Computed values

| Compound | Symmetry | System | Theory | Remark | Result |
|---|---|---|---|---|---|
| CuTaGe2 | P4/nmm, no. 129 | neutral Ge vacancy (V_Ge) (next to 4 Cu and 4 Ta), supercell size: 32 atoms, reference: pure elements | HSE06 | doubtful: it includes the strain energy of another functional's geometry | formation energy E_f 1.82 eV |
| Au2Cs3Br | P4/mmm, no. 123 | (110) surface plane, film 8.9 angstroms in thickness | PBEsol | - | E_vac − E_CBM 2.11 eV |
| clinopyroxene MgGeO3 | C2/c, no. 15 | Au on the Mg site (Au_Mg) (site 2 of 2), dopant: Au, 25% | LDA | - | net μ_spin per cell 1 Bohr magnetons; max. atomic spin moment ms 0.497 Bohr magnetons |
| Au3Mn2 | Fmmm, no. 69 | neutral Mn vacancy (V_Mn), 30-atom supercell | HSE06 | - | mean density of states in a window of roughly ±0.4 eV centred on EF 0.287 states/eV per atom; spin polarisation near the Fermi level 0.39 %; net μ_spin per cell 4.607 Bohr magnetons; max. atomic spin moment ms 4.492 Bohr magnetons |